DFT results

1. Ag3W (space group No. 47): GGA-PBEsol average volume per atom 16 Å³ per atom
2. TaTiMo2 (space group Cmmm): r2SCAN meta-GGA mean density of states in a window of roughly ±0.2 eV centred on E_F 1.073 states/eV per atom, Fermi velocity averaged over the Fermi surface 4.097 10⁵ m/s, ħω_p (directional average) 6.643 eV, direction-averaged ρλ 6.070 10⁻¹⁶ Ω m²
3. In4K (space group No. 139): HSEsol lowest ω_opt(Γ) (< 0 if imaginary) 41.08 cm-1
4. AsBaGeRh2 (space group No. 107): r2SCAN meta-GGA average volume per atom 22 Å³ per atom
5. ordered Cs0.5Rb0.5NaTiO3 (space group No. 38): GGA-PBEsol average volume per atom 15 Å³ per atom
6. MoAl (space group Fd-3m): PET-OMAD-S (machine-learned potential) (remark: without LO-TO splitting) highest optical phonon frequency at Γ 349 cm-1
7. Bi3O4Se2Y (space group No. 38), -1% biaxial strain in the (001) plane: r²SCAN+rVV10 strain energy 2.648 meV per atom, average in-plane stress (tensile positive) -2.348 GPa
8. Au4SbSn (space group No. 12): r2SCAN meta-GGA lowest ω_opt(Γ) (< 0 if imaginary) 14.22 cm-1
9. Sr2MgZn (space group P4/mmm): HISS (remark: without LO-TO splitting) highest optical phonon frequency at Γ 159 cm-1
10. Pb5SSe3Te (space group I4mm), -0.75% uniaxial strain along [001]: MN15-L computed min. direct gap 0.588 eV
11. BaILiO6Sr (space group No. 146): MACE-MPA-0 (machine-learned potential) formation energy -2.0 eV per atom
12. Ca2PtNi3 (space group R-3m): PET-OMat-S (machine-learned potential) elastic stiffness coefficient c44 46.67 GPa, Poisson's ratio (Hill) 0.297, polycrystalline longitudinal elastic wave velocity v_l 4.654 km s⁻¹, transverse acoustic velocity v_T in polycrystalline form 2.499 km s⁻¹, Debye temperature from elastic constants 327.7 K